{"compound": "monoclinic ZrHfN", "space_group": "No. 6", "system": "-0.75% biaxial strain parallel to (001)", "method": "r2SCAN meta-GGA", "longest Hf–neighbour distance in the first coordination sphere [Å]": 2.245, "(001) out-of-plane strain [%]": -0.743}
{"compound": "hexagonal TaTiSi2", "space_group": "No. 187", "system": "under uniaxial strain of +2.4% in the [001] direction", "method": "DFT (PBEsol)", "remark": "without LO-TO splitting", "highest optical phonon frequency at Γ [cm^-1]": 417}
{"compound": "orthorhombic ordered W0.75Mo0.25Se2", "space_group": "No. 44", "system": "+1% biaxial strain parallel to (001)", "method": "DFT-LDA", "hole conductivity effective mass (directional harmonic mean) [mₑ]": 0.863}
{"compound": "monoclinic ordered Hf0.25Ti0.75Si", "space_group": "No. 11", "method": "PET-OMAD-S (machine-learned potential)", "average volume per atom [Å3/atom]": 15.1}